crystal; space group; system; method; result
HfNbCN; P4/mmm; -; MS2; "density of states within about 0.2 eV of the Fermi level 0.347 states/eV per atom; mean Fermi velocity 8.202 10⁵ m/s"
willemite-II trisilicon tetranitride; -; +3% [001] uniaxial strain, lateral dimensions fixed; PBE; "energy relative to the unstrained cell 9.963 meV/atom; uniaxial stress, positive in tension 10.79 GPa"
TiAl2; Cmcm; -; LDA; density of states within about 0.2 eV of the Fermi level 0.718 states/eV per atom
Ag3FBr2; P-3m1; -; SevenNet-0 (machine-learned potential); bulk modulus 47 GPa